Simulation summary

When a shorted capacitor of monoclinic (P21/c) ZrO2 (001) between Ta-ended TaN(111) electrodes (8 cation planes thick, clamped to the polar phase's lattice, twofold axis a along the polar phase's long axis, rock-salt TaN strained to fit the film, abrupt single-domain model) is calculated with RPBE on r2SCAN+rVV10 geometries (remark: not checked against measurements; a band edge may be pinned at the Fermi level; an electrode reconstructed in the reference capacitor), the interfacial and field component of the energy relative to the capacitor with a polar film is 0.30 J/m2.